perovskite SrTiO3 with 2 Er for Ti and 1 O vacancy in 8 formula units, lowest arrangement found, stress-free, space group P1, pseudocubic axes a ≤ b ≤ c by PBEsol on r²SCAN+rVV10 geometries (remark: not checked against measurements) -> mean Born effective charge of Er along a 4.58 e, mean Born effective charge of Er along b 4.48 e, mean Born effective charge of Er along c 4.79 e, mean Born effective charge of O along a -2.72 e, mean Born effective charge of O along b -2.79 e, mean Born effective charge of O along c -2.60 e